Simulation summary

| Crystal | Symmetry | Case | Method | Remark | Result |
|---|---|---|---|---|---|
| gaseous Sc(tBu)Cl | - | name: (tert-butyl)chloroscandium | ωB97M-V//ωB97X-D3(BJ) | not checked against measurements | adiabatic ionization potential 5.74 eV |
| the reaction CH3C(O)CHC(CH2)O* → CH3C(O)CHCCH2* + O* on Si-terminated IrSi(011) (axes b < a < c) precovered with 15.3 Si per nm² | - | 1.57 nm² cell | harmonic transition-state theory on RPBE//rev-vdW-DF2 | the surface itself rearranges; an adsorbed state may be short-lived; the barrier may be too high, as the path starts above the reactants' lowest state; the layer is metastable | log10 kf(200 °C) in s⁻¹ 0.3; log10 kf(300 °C) in s⁻¹ 2.6; log10 kf(400 °C) in s⁻¹ 4.2 |
| aqueous ligand substitution [Hf(OH)4(H2O)2] + C7H6O3 → [Hf(C7H4O3)(OH)2(H2O)3] + H2O | - | ligand, in any protonation state: salicylate | ωB97M-V/SMD//B3LYP-D4 with 12 explicit outer waters | not checked against measurements, and ωB97M-V/SMD's mean absolute error on binding constants is 2.5 log units | log_10 K (25 °C) 6.7; ΔG°_rxn(25 °C) -38.5 kJ/mol |
| magnesium oxide | Fm-3m, No. 225 | B–B defect pair (B(Mg)–B(Mg)), charge -1, spin 1/2, about C2v symmetry, nucleus: Mg with 6 O at 1.91 to 2.14 Å, 4.4 Å from the atom with the most spin, mean of 2 alike | HSE06 | - | ²⁵Mg NQCC -14.5 MHz; EFG asymmetry parameter η 0.02; Voronoi spin population of the atom 0.007 electrons; Ns↑ − Ns↓ in the atom's PAW sphere 0.002 electrons; l = 1 component of the spin population in the atom's PAW sphere 0.002 electrons; Nd↑ − Nd↓ in the atom's PAW sphere 0.001 electrons |
| hafnium oxide | Pca21, No. 29 | vacancy–H defect pair (V(O)–H(i)), charge -3, at a 3-fold site of O, C1 symmetry, local vibrational mode: the 2nd highest of 3 | r²SCAN | the structure may be metastable in r2SCAN | kinetic energy distribution (KED) fraction for the H atom in the defect 0.96 |
| the gas-phase protolysis BBrF2 + HF → BF3 + HBr | - | - | transition-state theory with Eckart tunneling on ωB97M-V//ωB97X-D3(BJ) | this method missed its lab check on rates | base-10 logarithm of the limiting high-pressure rate constant k∞ in cm³ molecule⁻¹ s⁻¹ at 100 °C -18.5; base-10 logarithm of the limiting high-pressure rate constant k∞ in cm³ molecule⁻¹ s⁻¹ at 200 °C -17.4; base-10 logarithm of the limiting high-pressure rate constant k∞ in cm³ molecule⁻¹ s⁻¹ at 300 °C -16.6; base-10 logarithm of the limiting high-pressure rate constant k∞ in cm³ molecule⁻¹ s⁻¹ at 400 °C -16.0 |
| the gas-phase ligand exchange Ga(C2H5)2(CH3) + Al(CH3)3 → Ga(C2H5)(CH3)2 + Al(C2H5)(CH3)2 | - | - | collision-limit rate theory on r²SCAN-D4//ωB97X-D3(BJ) | not checked against measurements; no saddle was found, and the real rate may be far lower | log10 of an upper limit on the rate constant (cm³ molecule⁻¹ s⁻¹) at 100 °C in the high-pressure limit -9.6; log10 of an upper limit on the rate constant (cm³ molecule⁻¹ s⁻¹) at 200 °C in the high-pressure limit -9.6; log10 of an upper limit on the rate constant (cm³ molecule⁻¹ s⁻¹) at 300 °C in the high-pressure limit -9.5; log10 of an upper limit on the rate constant (cm³ molecule⁻¹ s⁻¹) at 400 °C in the high-pressure limit -9.5 |
| monoclinic zirconia | - | Se substitutional on O, at the O site with 3 Zr neighbors (average distance 2.09 Å), spin moment 1 μB in the +1 charge state and 0 μB in the 0 charge state | HSE06 | it has rearranged away from the named sites; one charge is never the lowest (negative U); such barriers missed their lab check, and real ones can be far lower | classical thermal barrier for electron capture from the 1D configuration-coordinate model, starting charge state +1 0.76 eV; Marcus activation energy for electron capture by the defect in charge state +1 1.04 eV |
| free-standing Hf0.5Zr0.5O2 slab (parent phase: monoclinic P21/c, orientation: (001), cation layers: 6) | - | 2×1 lateral cell, Hf and Zr alternating plane by plane, bare surfaces, 1 Mg on Hf sites and 1 O vacancy per 53 Å² cell, dopants in the second cation layer in from the face with the lower vacuum level before doping | r²SCAN on r²SCAN+rVV10 geometries | the same calculation in r2SCAN+rVV10 missed its lab check | Mg dopant segregation energy from the center of the film (negative favors segregation) -0.485 eV per Mg |
| freestanding ZrO2 membrane with (001) faces and 6 cation layers, derived from the polar oIII polymorph (Pca2_1) | - | polarization along c, 1×2 surface cell, positive and negative polar surfaces bearing 2 OH⁻ and 2 H⁺ respectively, Al-doped (2 on Zr sites, with 1 O vacancy, per 53 Å² cell), dopants in the surface cation layer on the positive side | r²SCAN+rVV10 | not checked against measurements; includes a lasting rearrangement of the host | average change in bond vectors upon doping, cation layer 1 counted from the polarization-positive face 0.89 angstrom; average change in bond vectors upon doping, cation layer 2 counted from the polarization-positive face 0.31 angstrom; average change in bond vectors upon doping, cation layer 3 counted from the polarization-positive face 0.15 angstrom; average change in bond vectors upon doping, cation layer 4 counted from the polarization-positive face 0.06 angstrom; average change in bond vectors upon doping, cation layer 5 counted from the polarization-positive face 0.02 angstrom; average change in bond vectors upon doping, cation layer 6 counted from the polarization-positive face 0.01 angstrom |
| F/Ru(10-10) with 26.2 F atoms nm⁻² adsorbed on the originally clean surface | - | removal of one surface atom as RuF2(g), 0.92 nm² slab cell | r²SCAN+rVV10 | not checked against measurements; a rebuilt layer, which a real surface needn't reach; an upper bound; its electronic state is in doubt | energy cost of removal at the easiest site found, with any ligands abstracted from the surface 3.48 eV |
| gas-phase abstraction Co(Me-amd)2 + OH → Co(CH3NC(CH3)NCH2)(Me-amd) + H2O | - | Me-amd: N,N'-dimethylacetamidinate | ωB97X-D3(BJ) | spin-contaminated | entropy change of the reaction at 298 K and 1 bar 5.2 J/(mol K); ΔZPE of reaction 1.4 kJ/mol |
| zircon-type hafnium silicate | - | Al–F defect pair (Al(Si)–F(O)), defect charge 0, Cs point symmetry | r²SCAN | - | mean separation of the defect's aluminum atom from 3 neighbouring oxygen atoms 1.700 angstrom; d(F–Al) at the defect 1.760 angstrom; total spin moment m_spin 0 Bohr magnetons |
| bare Pt(111) substrate | - | ordered monolayer of the phosphonic acid C18H39O3P (R-PO(OH)2 → RPO3H* + ½ H2, R = octadecyl), areal density 5 nm⁻², 1-molecule supercell | optB88-vdW on rev-vdW-DF2 geometries | this kind of calculation missed its lab check; such changes were mostly too negative; noisy by about 0.05 eV; includes a rearrangement of the surface | Φ_coated − Φ_uncoated -2.28 eV |
| (101) surface of α-cristobalite SiO2 with 4.9 Q³ silanols/nm² | - | band of the torsion of OH bonded to Si (the higher in wavenumber of 2 such; one mode per cell) at the reacting site after the step Hf-O-H* + InMe3 → Hf-O-InMe2* + CH4 (earlier: HfCl4 binds at O-H and loses Cl as HCl, then H2O replaces the grafted group's Cl with OH, releasing HCl (three times)), 1.6 nm² per periodic cell | rev-vdW-DF2 | such values missed their lab check in r2SCAN+rVV10; the product may have lower forms | harm. freq. 905 cm-1 |
| a-Ga2O3 | - | O atom (bonded to 3 Ga; 3.93 Å from the defect) at interstitial H (charge -1; as a hydroxyl; nearest metals Ga at 2.4 Å, Ga at 2.5 Å, Ga at 2.8 Å, Ga at 3.0 Å and Ga at 3.0 Å) | LAK on r²SCAN geometries | such values missed their lab check; a learned potential made the glass; metals trap two of the electrons; includes a lasting rearrangement of the glass | ¹⁷O NMR quadrupolar coupling parameter C_Q 4.65 MHz |